DFT results

Within RPBE//rev-vdW-DF2, Ru(10-11) slab with adsorbed cyclo[C(C(C)(CH3))CHCHC(CH2)CHCH] (remark: the same calculation in rev-vdW-DF2 missed its lab check) is found to have a reaction energy of formation from gaseous CH4 and gaseous H2 of 10.57 eV.

incorporated water (one molecule, as H2O or two hydroxyls) in amorphous In-Ga-Zn-O with [In]:[Ga]:[Zn] = 1:1:4 (at a site beside a void where it rests at charge 0 as two hydroxyls, with O bonded to In at 2.12 Å, In at 2.23 Å, and O bonded to Zn at 1.97 Å, In at 2.20 Å, Zn at 2.43 Å, Fermi level at the conduction band minimum, against water vapour) was studied in HSE06 (relaxed in HSE06) (remark: a learned potential made the glass; not checked against measurements, and a related check on crystals missed; without dispersion; one site in one model; includes a lasting rearrangement of the glass), where its formation energy at charge 0 equals -1.20 eV.